| compound | case | theory | remark | electrons transferred from defect to bottom-electrode atoms (Bader) | ΔN<sub>e</sub> (Bader, defect to top electrode's own atoms) | AIM charge of the moved O [e] | depth of the moved O inside the electrode, from its first metal plane [Å] |
|---|---|---|---|---|---|---|---|
| zero-bias junction of FE ZrO<sub>2</sub>(001) (Pca2_1) with O-terminated RuO<sub>2</sub>(100) on both sides | 8 cation planes thick, rutile RuO2 strained to fit the film, abrupt single-domain model, polarization counted from cubic fluorite, polarized from bottom to top, with one O moved from the film's outermost layer into the electrode at the bottom interface, one per 80 Å², neutral cell | r2SCAN+rVV10 | not checked against measurements; an electrode reconstructed; the film's middle turned into the tetragonal phase | -0.06 | 0.51 | -0.43 | 1.73 |
| shorted ZrO<sub>2</sub> FeCAP (Pca21 phase, (001) orientation) with IrAl(110) on both sides | 8 cation planes thick, CsCl-type IrAl strained to fit the film, abrupt single-domain model, polarization counted from cubic fluorite, polarized from bottom to top, with one O moved from the film's outermost layer into the electrode at the top interface, one per 80 Å², neutral cell | r2SCAN+rVV10 | not checked against measurements | 0.08 | -0.65 | -1.39 | 1.49 |